Ir(cod)Cp adsorbed on Ir(111) (cod: 1,5-cyclooctadiene) was studied in rev-vdW-DF2, where its nearest surface Ir distance from adsorbate C equals 2.11 Å, its maximum Ir-C bond length within the adsorbate equals 2.33 Å, its longest C–C bond in the adsorbed species equals 1.54 Å, its intramolecular Ir–H bond length of the adsorbed species equals 1.95 Å and its intramolecular C–H bond length of the adsorbed species equals 1.27 Å.